Computed values

Crystal, Space group, System, Functional, Remark, Result
the gas-phase dissociative electron attachment e⁻ + SeO2(OH) → SeO2⁻ + OH, -, -, PBE0-D3(BJ)//ωB97X-D3(BJ), not checked against measurements, 0 K thermochemical limit for the reaction -0.81 eV
InGaZnO4 (R3m) with [F_O] = 7.7×10²⁰ cm⁻³ (1.56% of all O sites), -, "crystal with Ga and Zn in separate layers, periodic array of neutral dopants, site beside 1 Ga and 3 Zn, at the undoped r2SCAN lattice, site symmetry 3m, no spin-orbit coupling", LAK on r2SCAN geometries, "the same calculation in HSE06 missed its lab check; another form is close in energy, and other methods may prefer it", Drude effective mass in the c direction of the dopant-free host with the same number of electrons in rigid bands 0.400 mₑ; optical mass tensor component normal to c for undoped host bands rigidly filled to the same electron density 0.391 mₑ
InGaZnO4 in a low-density amorphous state at 4.75 g/cm³, -, "Ga atom (bonded to 4 O; 3.15 Å from the defect) at an O vacancy holding two H (charge +2; as one H on metal and a hydroxyl; the missing O was bonded to 2 In and 1 Zn; nearest metals In at 2.0 Å, Zn at 2.5 Å, Zn at 2.8 Å, Zn at 3.7 Å and Ga at 4.0 Å)", HSE06 on r2SCAN geometries, such values missed their lab check; a learned potential made the glass; includes a lasting rearrangement of the glass, quadrupole interaction constant C_Q of the ⁷¹Ga nucleus 19.1 MHz
gas-phase dissociative ionization e⁻ + Hf(NH2)(NMe2) → Hf(NMe2)⁺ + NH2 + 2 e⁻, -, -, CCSD(T)//ωB97X-D3(BJ), not checked against measurements; spin-contaminated, 0 K thermochemical limit for the reaction 10.40 eV
zinc-blende GaAs, F-43m, "interstitial N, charge 0, spin 1/2, about C2v symmetry, nucleus: Ga with 4 As at 2.43 to 2.45 Å, 5.8 Å from the atom with the most spin, mean of 4 alike", HSE06, -, Voronoi spin population of the atom 0.008 electrons; s-projected spin magnetization within the atom's PAW sphere 0.002 electrons; net p-electron spin within the atom's projector augmented-wave sphere 0.006 electrons
amorphous Ga2O3, -, "O atom (bonded to 3 Ga at 1.85 to 2.25 Å), defect-free, quenched sample 1", HSE06 on r2SCAN geometries, such values missed their lab check; a learned potential made the glass, ¹⁷O quadrupolar coupling constant C_Q 5.23 MHz
clean (0001) surface of ruthenium, -, "N atom (bonded to 2 C and Sn; one of 2 alike) of intact adsorbed Sn(NMe2)4, adsorbate coverage of 0.99 per nm²", r2SCAN on r2SCAN+rVV10 geometries, "partly dissociated, with a bond stretched by over 18%; at best metastable, as a reacted form is lower", "Bader atomic charge q(N) in the electronic ground state -1.26 e; net Bader charge of the core-ionized nitrogen atom, core-hole charge included -1.19 e; Bader electron gain ΔN of the adsorbate in response to core ionization (overestimates the transferred charge) 0.69"
alpha-quartz SiO2, P3221, "interstitial O next to interstitial O, in its lowest form at each charge", HSEsol, the supercell may bias an open shell's anisotropy; not checked against measurements, "gradient of formation energy against tensile biaxial strain, (001) plane, charge -1, p-type limit (E_F at VBM) -174 meV/%; minimum ∂E_form/∂ε over orientations, uniaxial tension along [100] with lateral relaxation, charge state -1, Fermi level at E_v -111 meV/%; formation energy change per unit tensile strain under [100] uniaxial stress, highest value over orientations, q = -1, E_F at the valence band maximum -58 meV/%"
hydroxyl-covered (0001) face of alpha-Al2O3 bearing 15.3 bridged OH groups per square nanometre, -, "surface O atom (bonded to H and 2 Al, and to Mg of the adsorbate; donating 2 H bonds to O; 0.1 Å above the adsorbate-free surface's top heavy atom; one of 2 alike) beside intact adsorbed MgCp2, adsorbate coverage of 0.73 per nm²", r2SCAN on r2SCAN+rVV10 geometries, "partly dissociated, with a bond stretched by over 18%", "Bader atomic charge q(O) in the electronic ground state -1.54 e; net Bader charge of the core-ionized oxygen atom, core-hole charge included -0.98 e; initial-state ΔBE(O 1s) range across like atoms (max − min) 0.15 eV"
"Rh/1T-SnS2 monolayer with one upper-face S monovacancy (one Rh atom, no substrate)", -, adatom binding site reached from the lower side, r2SCAN+rVV10, the spin state depends on the k-mesh, total spin magnetic moment 1 μB
the reaction Al(CH3)2* + TiI4* → Al(CH3)2I* + TiI3* on Al-terminated Al3Ti(110), -, -, RPBE//rev-vdW-DF2, this method puts whole depositions too far uphill; an adsorbate has partly split, ΔE_r (each adsorbed species calculated separately) -0.03 eV
Ge (Fd-3m) with Bi on 0.781% of the Ge sites (3.4×10²⁰ cm⁻³), -, "periodic array of neutral dopants, at the undoped r2SCAN lattice, no spin-orbit coupling, conduction band edge taken at L", HSE06 on r2SCAN geometries, this method missed its lab check; the sampled k-points may miss some valleys, Fermi energy measured from the top of the valence band 0.984 eV; optical band gap widening 0.314 eV; electron Drude effective mass 0.149 mₑ; unscreened plasma energy ħω_p 1.78 eV
baddeleyite-type hafnium oxide, -, "Te_{O}, charge 0, on the O site with 3 Hf at 2.04 to 2.14 Å, atom: Hf with 6 O at 2.02 to 2.38 Å and 1 Te at 2.58 Å, 2.6 Å from the defect", r2SCAN, -, ground-state q_Bader(Hf) 2.44 e; Δq_Bader(Hf) relative to the pristine bulk -0.21 e
"gaseous 1,1-dimethylhydrazine (Me2NNH2)", -, "N atom (bonded to N and 2 C), gas phase, single molecule", r2SCAN+rVV10, -, N-N bond distance 1.43 Å; r(N-C) 1.45 Å
amorphous Si3N4 with 4.3 NH2 and 4.3 NH per 100 Å² of surface, -, "reaction N-H* + MoCl5 → N-MoCl4* + HCl at a full inhibitor layer of HCOOH (bound by HCOOH + NH2* → CHO2* + NH3; 4.3 per nm²), 1.16 nm² surface unit cell, gas-phase pressure of 10 Pa", transition-state theory on HSE06-D3(BJ)//r2SCAN+rVV10, not checked against measurements; its edge-sharing tetrahedra may be unusually reactive; one patch of a glass that a learned potential made; the slab has a lower form; with estimated vibrations, "Arrhenius activation energy for reaction from the adsorbed state (400 °C) 1.15 eV; log10 of the surface reaction rate constant relative to the adsorbed state, k in s⁻¹, T = 400 °C 4.6; log10 of the rate constant of the reverse reaction in s⁻¹ at 400 °C 4.2; log10 γ (γ = reaction probability per collision) at 400 °C -4.4"
bare copper(111), -, "reaction [C2H5O]* + Hf(MeCp)2Me(OMe) → Me* + [C2H5O]Hf(MeCp)2(OMe) (Hf(MeCp)2Me(OMe) = methoxo(methyl)bis(methylcyclopentadienyl)hafnium) at a full inhibitor layer of ethanol (bound by EtOH → C2H5O* + ½ H2; 4.7 per nm²), A = 1.48 nm² per cell", r2SCAN+rVV10, not checked against measurements; an unconfirmed saddle, E_TS relative to the separated reactants 0.64 eV; ΔE‡ (from the adsorbed state) 1.28 eV
cubic boron phosphide, -, "As_{B}, charge state +1, 1 unpaired electron", PBEsol, "from a small supercell, whose images affect the defect strongly", As-P bond length (3 nearest P atoms) 2.25 Å; As–P bond-stretching force constant (3 nearest P neighbours) 10.8 eV/Å²; distance between As and its 4th closest P neighbour 2.26 Å; bond-stretching force constant k between As and its 4th closest P atom 11.6 eV/Å²
fluorinated (-111) surface of monoclinic ZrO2 with 18.0 F atoms per nm², -, "ligand transfer F* + Hacac → acac* + HF, which hands acac to a top Zr atom (originally bonded to 5 F and 3 O), surface area of 1.33 nm² per cell", RPBE//r2SCAN+rVV10, "not checked against measurements; other bonds change too; the starting site has a lower form; the surface is metastable, as it has a lower form", "ΔE_rxn (separated reactants → separated products) 1.28 eV; reaction energy to the adsorbed products, referenced to the separated reactants, excluding desorption 1.07 eV; E_des of the gaseous product 0.21 eV"
Kr + Xe system (two neutral atoms in free space), -, "lowest state found, referenced to the free atoms", scalar-relativistic LDA, the same calculation in r2SCAN missed its lab check on noble gases' repulsion below 80 eV, energy relative to the separated atoms at R = 0.7 Å 973.8 eV; energy relative to the separated atoms at R = 0.8 Å 595.3 eV; energy relative to the separated atoms at R = 0.9 Å 380.0 eV; energy relative to the separated atoms at R = 1 Å 254.3 eV; energy relative to the separated atoms at R = 1.1 Å 176.2 eV; energy relative to the separated atoms at R = 1.2 Å 124.6 eV
reaction N2H4* → 2 NH2* on Mo(110) precovered with 1.1 PhEt per nm², -, "1.75 nm² cell, PhEt: ethylbenzene", rev-vdW-DF2, this method missed its lab check on clean surfaces' barriers, forward activation barrier from the adsorbed reactant 0.30 eV; activation barrier for the back reaction starting from separately adsorbed products 3.04 eV
"Si(001)-(2×1):H surface, apart from the reacting sites", -, "reaction SiCl3* + H* → SiCl2* + HCl(g) (elimination from an adsorbed fragment; the group's Cl leaves with the other site's H, and its Si atom bonds to that site) at the two atoms of one dimer (Si-SiCl3 and Si-H), A = 2.36 nm² per surface cell", r2SCAN+rVV10, not checked against measurements, activation barrier 2.89 eV; reverse barrier from the adsorbed products 0.78 eV
reaction CoCp(CO)* → Co(Cp)* + CO* on Co/Si-terminated CoSi(100), -, -, optB88-vdW//rev-vdW-DF2, the same calculation in rev-vdW-DF2 missed its lab check, forward activation barrier from the adsorbed reactant 0.20 eV
gaseous GeOI, -, name: iodooxogermanium, ωB97M-V//ωB97X-D3(BJ), spin-contaminated, positive-ion energy change on relaxing from the neutral's geometry (ion undergoes rearrangement) -1.73 eV
zinc-blende InP, F-43m, "B on In's site, neutral, 1e20 defects/cm³", PBEsol (partly with r2SCAN force constants) + T-matrix and Boltzmann transport, the same calculation in r2SCAN missed its lab check, k_L (T = 200 K) 30.8 W/(m·K); k_L (T = 400 K) 17.4 W/(m·K); k_L (T = 600 K) 11.9 W/(m·K)
gaseous Mo(SiH3O)(OH)I2, -, -, PBE0-D3(BJ)//ωB97X-D3(BJ), "the singlet is spin-contaminated, so the true gap may be twice this", singlet–triplet energy difference (singlet minus triplet) 32.8 kJ mol⁻¹
"In-Ga-Zn oxide (amorphous, 1:2:1 metal atomic ratio)", -, "In atom (bonded to 5 O; 3.74 Å from the defect) at an O vacancy holding one H (charge -1; as H on metal; the missing O was bonded to 1 Ga and 3 Zn; nearest metals Zn at 1.7 Å, Zn at 1.8 Å, Zn at 2.3 Å, Ga at 2.8 Å and In at 3.5 Å)", r2SCAN, "not checked against measurements; a learned potential made the glass; metals trap two of the electrons, and in HSE06 such forms are almost never as stable as charge +1; without the cell's charged background, about 0.2 eV higher per unit of positive charge; with the core hole its sign may differ", initial-state ΔBE(In 1s) vs. the In mean in the defect-free film 0.05 eV; initial-state chemical shift of the In 1s XPS binding energy from the same atom's defect-free value 0.25 eV
Rh(CH2CHCCH2)Cp adsorbed on Rh(111), -, -, rev-vdW-DF2, this method missed its lab check, "formation energy with Rh(s), CH4(g) and H2(g) as reference states 7.96 eV"
half-Heusler NiZnSb, -, -, r2SCAN, not checked against measurements, Ni s-state weight in the summed PDOS at E_F 2 %; Ni p-state weight in the summed PDOS at E_F 7 %; Ni d contribution to the projected density of states at the Fermi level 35 %; Zn s-state weight in the summed PDOS at E_F 3 %; Zn p-state weight in the summed PDOS at E_F 6 %; Zn d contribution to the projected density of states at the Fermi level 1 %
Ta2N (ditantalum nitride), P-31m, "O_{i}, P_H2O = P_H2 = 1 bar, solid solution only, compounds not considered", RPBE on rescaled r2SCAN geometries, not checked against measurements, log₁₀ solubility of O (O/host atomic ratio) at 100 °C -17.8; log₁₀ solubility of O (O/host atomic ratio) at 400 °C -10.9; log₁₀ solubility of O (O/host atomic ratio) at 800 °C -7.6
gas-phase dissociative electron attachment e⁻ + WOCl4(NCMe) → WOCl4⁻ + MeCN, -, NCMe: acetonitrile, PBE0-D3(BJ)//ωB97X-D3(BJ), not checked against measurements, 0 K thermochemical limit for the reaction -2.88 eV
tetragonal perovskite lead titanate, -, "Cr_{Ti}, growth conditions chosen to minimise the dopant's formation energy, chemical potentials of -3.9 eV (Cr) and -7.27 eV (Ti) referenced to the elements", r2SCAN with HSE06 band edges, not checked against measurements, E_form at the VBM (q = +2) -0.49 eV; E_form at the VBM (q = +1) -0.27 eV; E_form at the VBM (q = 0) 0.67 eV; E_form at the VBM (q = -1) 2.00 eV
4H-SiC, P63mc, "F on C's site next to a vacancy of Si, 4H polytype, charge -2, spin 1/2, on the hexagonal site of Si and the quasi-cubic site of C, about C1 symmetry, nucleus: C with 4 Si at 1.88 to 1.92 Å, 2.91 Å from the atom with the most spin", PBEsol on HSE06 geometries, -, carbon-13 contact hyperfine coupling 16.1 MHz; ¹³C anisotropic hyperfine parameter b (A∥ = a + 2b) 3.63 MHz; Voronoi spin population of the atom 0.035 electrons